At the DFT (LDA) level, the (110) surface of Rb4KI5 in I4/mmm (14.5 Å film) shows an ionization energy of 5.85 eV.
According to HISS, the (010) face of monoclinic Be2Zn3SSe4 in Cm (7.6 Å thick layer) has an ionization energy of 6.83 eV.
According to DFT-PBEsol, the (100) face of orthorhombic Ga5P2AsSb2 in Imm2 (8.1 Å thick layer) has an ionization energy of 4.64 eV.
According to DFT-r2SCAN, the (001) face of monoclinic K2TeBr4I2 in C2/m (19.3 Å thick layer) has an ionization energy of 6.14 eV.
According to DFT-r2SCAN, the (100) surface of Ga4Al2AsSb5 in C2 (6.4 Å film) has an ionization energy of 5.01 eV.
At the DFT-r2SCAN level, a (010)-oriented film of MgSiPAs (~8 Å thick ({110} of the parent tetragonal lattice)) shows an ionization energy of 5.38 eV.
At the HISS level, the (010) surface of Sr2InNbO6 in P21/c (8.6 Å film) shows an ionization energy of 7.29 eV.
At the DFT-PBEsol level, the (010) face of orthorhombic IrSbS in Pca21 (6.0 Å thick layer) shows an ionization energy of 4.61 eV.
According to HSE12, a 2D sheet of trigonal PbClI in P3m1 (2-layer-thick film) (remark: doubtful) has an ionization energy of 7.36 eV.
According to TASK, a 2D sheet of rhombohedral Na2PdCl6 in R-3 (2-layer-thick film) has an ionization energy of 8.28 eV.
According to r2SCAN+D3(BJ), a sheet of WSTe in Imm2 (2 layers) has an ionization energy of 4.92 eV.
According to DFT-PBEsol, the (001) face of monoclinic CaV2O6 in C2/c (11.1 Å thick layer) has an ionization energy of 6.83 eV.
According to DFT-r2SCAN, the (100) face of monoclinic SiGe in C2 (d_slab = 7.9 Å, hydrogen termination) has an ionization energy of 5.20 eV.
According to MS1, the (0001) surface of YBiO3 in R-3 (4.9 Å film) has an ionization energy of 3.00 eV.
At the SG4 level, the (100) face of tetragonal RbLiWO4 in I-4 (5.8 Å thick layer) shows an ionization energy of 6.03 eV.
At the DFT-PBEsol level, the (10-11) face of ilmenite-type NaMnCl3 (10.8 Å thick layer) shows an ionization energy of 5.20 eV.
According to DFT-HSE06, the (100) face of monoclinic Sr5N2Se2 in C2/m (11.5 Å thick layer) has an ionization energy of 3.76 eV.
According to DFT-r2SCAN, the (100) surface of CsAc2F7 in Cmmm (3.9 Å film) has an ionization energy of 7.90 eV.
At the HISS+SOC level, the (110) face of half-Heusler LiZnAs in F-43m (12.5 Å thick layer) shows an ionization energy of 4.56 eV.
According to DFT-HSE06, the (111) face of cubic K2VBr6 in Fm-3m (11.7 Å thick layer) has an ionization energy of 6.86 eV.
According to DFT-HSE06, the (010) surface of SrCaHgAs2 in Cmc21 (17.0 Å film) has an ionization energy of 2.93 eV.
According to DFT-PBEsol, a 2D sheet of IrSF (remark: doubtful) has an ionization energy of 5.68 eV.
According to DFT-r2SCAN, the (11-20) face of trigonal SrSbAsO6 in P312 (10.2 Å thick layer) has an ionization energy of 7.48 eV.
According to DFT-PBEsol, the (11-20) face of trigonal CsNaPH in P3m1 (15.2 Å thick layer) has an ionization energy of 2.92 eV.